ZnTl2SiP4 (I-42m, No. 121) by DFT (PBEsol) -> bulk modulus K 70 GPa
Cd4MgSeTe4 (I-4m2, No. 119) by SOGGA (remark: without LO-TO splitting) -> ω_max(Γ) 276 cm⁻¹
ScHfW4 (F-43m, No. 216) by DFT (r2SCAN) -> room-temperature resistivity 18.2 μΩ·cm
BaLu2As2 (I4/mmm) by r2SCAN+SOC -> atomic volume 29.1 Å³/atom
Rb2ZnO2 (Ibam, No. 72) by DD-RSH-CAM -> calculated band gap 5.47 eV
ScZrSnN (P63mc) by MACE-MPA-0 (machine-learned potential) -> elastic stiffness coefficient c44 81.14 GPa, Hill-averaged Poisson ratio 0.263, polycrystalline longitudinal sound velocity 6.042 km/s, polycrystalline transverse sound velocity 3.428 km/s, elastic Debye temperature θD 439.3 K
La4Sc (R-3m, No. 166), under 1.5 GPa pressure by DFT (r2SCAN) -> ΔV/V -5.205 %
SrMgAsH (P3m1, No. 156) by DFT (LDA) (remark: doubtful: it relaxed to a cell whose proportions differ from the given one's by over 8%) -> ΔEf -0.88 eV/atom